First-principles data

Crystal & Case & Functional & Remark & Shorter reacting Si-O distance at the transition state [Å] & Longer reacting Si-O distance at the transition state [Å] & Interatomic distance between the reacting molybdenum and oxygen atoms at the transition state [Å] \\
\hline
amorphous Al2O3 with 7.2 OH per nm² & reaction O-[C8H11O2Si]* + MoO2Cl2 → O-MoOCl2(O[C8H11O2Si])* at a full inhibitor layer of trimethoxy(phenyl)silane (bound by SiPh(OMe)3 + H* → SiC8H11O2* + CH4O; 1.8 per nm²), 1.11 nm² cell & r²SCAN+rVV10 & an unconfirmed saddle; one patch of a glass that a learned potential made; the slab has a lower form & 1.63 & 2.99 & 2.55 \\